DFT results

trigonal FeCoPd (No. 156) by EAM (force field) => mean atomic volume 13 Å^3/atom
orthorhombic Cr2GeO4F2 (No. 62) by DFT-PBEsol (remark: not the ground state; doubtful) => hole eff. mass (directional harmonic avg.) 5.255 m_e